{"compound": "(101) surface of α-cristobalite SiO2 with 4.9 Q³ silanols/nm²", "system": "band of the skeletal bend at C bonded to O and Ru (mixed with the skeletal bend at Ru bonded to seven C and O; skeletal bend at CH bonded to two C and Ru; the highest in wavenumber of 3 such; 2 modes per cell) at the reacting site after the step O-H* + RuCpEt(CO)2 → O-Ru(C5H5)(CO)2* + C2H6, 1.6 nm² cell", "method": "PBEsol", "remark": "not checked against measurements; the product may have lower forms", "infrared intensity (per cell, field normal to the surface) [km/mol]": 18}
{"compound": "initially bare 4H-SiC(11-20), after adsorbing 11.2 F per nm²", "system": "reaction 1/2 F2(g) → F(surface), 1.07 nm² cell", "method": "r²SCAN+rVV10", "remark": "this method missed its lab check on metals; a rebuilt layer, which a real surface needn't reach", "mean reaction energy (from zero up to this coverage) [eV]": -4.61, "mean reaction energy (from 7.5 per nm² up to this coverage) [eV]": -4.34}